DFT results

As measured, ScAl2 (Fd-3m) has a density of 3.017 g/cm³ (X-ray density). With r2SCAN meta-GGA, we obtain for C15 ScAl2 [Fd-3m] a mass per unit volume of 3.05 g/cm^3, an E_hull (compound itself excluded from the hull) of -51 meV per atom, a cohesive energy (E_coh) of 4.27 eV/atom and a N(E_F) of 0.57 per eV per atom.

Calculations on Mg2ZnS3 [Cmc21, no. 36] with r2SCAN meta-GGA yield a mass per unit volume of 2.69 g/cm^3, an E_hull (compound itself excluded from the hull) of 24 meV per atom and a cohesive energy (E_coh) of 3.71 eV/atom.

With r2SCAN meta-GGA, we obtain for LiCuIn2Se4 [I-4, no. 82] a mass per unit volume of 5.05 g/cm^3, an E_hull (compound itself excluded from the hull) of 4 meV per atom and a cohesive energy (E_coh) of 3.35 eV/atom.

With r2SCAN meta-GGA, we obtain for SrGe4O9 [P321, no. 150] a mass per unit volume of 4.87 g/cm^3 and a cohesive energy (E_coh) of 5.14 eV/atom.

With r2SCAN meta-GGA, we obtain for AgSeO4 [C2/c] a mass per unit volume of 4.48 g/cm^3, an E_hull (compound itself excluded from the hull) of 19 meV per atom and a cohesive energy (E_coh) of 3.27 eV/atom.

With r²SCAN+rVV10, we obtain for Sn2As2Te5 [Cm, no. 8] a mass per unit volume of 6.39 g/cm^3, an E_hull (compound itself excluded from the hull) of 31 meV per atom and a cohesive energy (E_coh) of 2.94 eV/atom.

Calculations on ScAg2 [I4/mmm, no. 139] with r2SCAN meta-GGA yield a mass per unit volume of 7.78 g/cm^3, an E_hull (compound itself excluded from the hull) of -55 meV per atom, a cohesive energy (E_coh) of 3.55 eV/atom and a N(E_F) of 0.37 per eV per atom.

With r²SCAN+U, we obtain for Na3Cu2FeO6 [C2/m] a mass per unit volume of 4.46 g/cm^3 and an E_hull (compound itself excluded from the hull) of 55 meV per atom.

With r²SCAN+rVV10, we obtain for Bi3InO7 [C2221, no. 20] a mass per unit volume of 9.02 g/cm^3, an E_hull (compound itself excluded from the hull) of 80 meV per atom and a cohesive energy (E_coh) of 4.06 eV/atom.

Calculations on HgGa4As4S [I-4, no. 82] with r²SCAN+rVV10 yield a mass per unit volume of 5.85 g/cm^3, an E_hull (compound itself excluded from the hull) of 64 meV per atom and a cohesive energy (E_coh) of 3.18 eV/atom.

Calculations on Ti2CN [Imma, no. 74] with DFT (PBEsol) yield a mass per unit volume of 5.28 g/cm^3 and a N(E_F) of 0.30 per eV per atom.

With r2SCAN meta-GGA, we obtain for Y3Au7Si4 [Immm] a mass per unit volume of 11.20 g/cm^3, an E_hull (compound itself excluded from the hull) of 15 meV per atom, a cohesive energy (E_coh) of 4.57 eV/atom and a N(E_F) of 0.27 per eV per atom.

With r2SCAN meta-GGA, we obtain for CuInSiSe4 [I-4] a mass per unit volume of 4.91 g/cm^3, an E_hull (compound itself excluded from the hull) of 4 meV per atom and a cohesive energy (E_coh) of 3.55 eV/atom.

With r2SCAN meta-GGA, we obtain for MgCoNi [Amm2] a mass per unit volume of 6.03 g/cm^3, an E_hull (compound itself excluded from the hull) of 27 meV per atom, a cohesive energy (E_coh) of 3.77 eV/atom and a N(E_F) of 0.62 per eV per atom.

With r2SCAN meta-GGA, we obtain for Rb2PtO2 [Immm, no. 71] a mass per unit volume of 7.27 g/cm^3, an E_hull (compound itself excluded from the hull) of 19 meV per atom and a cohesive energy (E_coh) of 3.72 eV/atom.

With r2SCAN meta-GGA, we obtain for Rh2HfSi [Cmcm, no. 63] a mass per unit volume of 11.34 g/cm^3, an E_hull (compound itself excluded from the hull) of 21 meV per atom, a cohesive energy (E_coh) of 6.52 eV/atom and a N(E_F) of 0.52 per eV per atom.

With r2SCAN meta-GGA, we obtain for Sc6AsS3 [C2/m, no. 12] a mass per unit volume of 3.57 g/cm^3, an E_hull (compound itself excluded from the hull) of 47 meV per atom, a cohesive energy (E_coh) of 5.15 eV/atom and a N(E_F) of 0.40 per eV per atom.

With r2SCAN meta-GGA, we obtain for LiSrGe2 [Pnma] a mass per unit volume of 4.32 g/cm^3, an E_hull (compound itself excluded from the hull) of -47 meV per atom, a cohesive energy (E_coh) of 3.39 eV/atom and a N(E_F) of 0.25 per eV per atom.

With r²SCAN+rVV10, we obtain for Rb2InGe4As7 [Cm, no. 8] a mass per unit volume of 4.73 g/cm^3, an E_hull (compound itself excluded from the hull) of 37 meV per atom, a cohesive energy (E_coh) of 3.25 eV/atom and a N(E_F) of 0.09 per eV per atom.

Calculations on Sc4ZnS2 [I4/mmm, no. 139] with r2SCAN meta-GGA yield a mass per unit volume of 3.75 g/cm^3, an E_hull (compound itself excluded from the hull) of 56 meV per atom, a cohesive energy (E_coh) of 4.65 eV/atom and a N(E_F) of 0.47 per eV per atom.

With r2SCAN meta-GGA, we obtain for Sc2NS [R-3m, no. 166] a mass per unit volume of 3.94 g/cm^3, an E_hull (compound itself excluded from the hull) of 44 meV per atom, a cohesive energy (E_coh) of 6.06 eV/atom and a N(E_F) of 0.36 per eV per atom.

With r²SCAN+U, we obtain for CaCu2O4 [I41/amd] a mass per unit volume of 4.23 g/cm^3 and an E_hull (compound itself excluded from the hull) of 132 meV per atom.

With r²SCAN+rVV10, we obtain for hexacyanocobaltic acid [P-31m, no. 162] a mass per unit volume of 1.86 g/cm^3, an E_hull (compound itself excluded from the hull) of 406 meV per atom and a cohesive energy (E_coh) of 5.14 eV/atom.

Calculations on Sr3Ir4Ga4 [I-43m, no. 217] with r2SCAN meta-GGA yield a mass per unit volume of 9.35 g/cm^3, an E_hull (compound itself excluded from the hull) of 6 meV per atom, a cohesive energy (E_coh) of 4.74 eV/atom and a N(E_F) of 0.50 per eV per atom.

With r²SCAN+rVV10, we obtain for Na2InBi5 [I4/mmm, no. 139] a mass per unit volume of 8.65 g/cm^3, an E_hull (compound itself excluded from the hull) of 75 meV per atom, a cohesive energy (E_coh) of 2.34 eV/atom and a N(E_F) of 0.46 per eV per atom.

Calculations on Pr4GaGe3 [Pmm2, no. 25] with r²SCAN+rVV10 yield a mass per unit volume of 6.85 g/cm^3, an E_hull (compound itself excluded from the hull) of 18 meV per atom and a N(E_F) of 0.47 per eV per atom.

As measured, Bi (R-3m) has a cohesive energy of 2.15 eV per atom (0 K). As measured, Bi (rhombohedral, R-3m) has a density of 9.78 g/cm³ (293 K). Calculations on bismuth-V with r²SCAN+rVV10 yield a mass per unit volume of 11.32 g/cm^3, an E_hull (compound itself excluded from the hull) of 189 meV per atom, a cohesive energy (E_coh) of 2.34 eV/atom and a N(E_F) of 0.62 per eV per atom.

Calculations on Li2SrSnO4 [I-42m, no. 121] with r²SCAN+rVV10 yield a mass per unit volume of 4.72 g/cm^3, an E_hull (compound itself excluded from the hull) of 58 meV per atom and a cohesive energy (E_coh) of 4.81 eV/atom.

With DFT (PBEsol), we obtain for La4ON2 [R-3m, no. 166] a mass per unit volume of 6.95 g/cm^3, an E_hull (compound itself excluded from the hull) of 12 meV per atom and a N(E_F) of 0.67 per eV per atom.

With r2SCAN meta-GGA, we obtain for Tm6Ni2Si [Immm] a mass per unit volume of 9.41 g/cm^3 and a N(E_F) of 0.79 per eV per atom.

Calculations on Sr2Rh4PtB4 [Fmmm, no. 69] with r2SCAN meta-GGA yield a mass per unit volume of 8.66 g/cm^3, an E_hull (compound itself excluded from the hull) of -19 meV per atom, a cohesive energy (E_coh) of 5.73 eV/atom and a N(E_F) of 0.09 per eV per atom.

With r²SCAN+U, we obtain for MgMnO3 ilmenite a mass per unit volume of 4.37 g/cm^3 and an E_hull (compound itself excluded from the hull) of -5 meV per atom.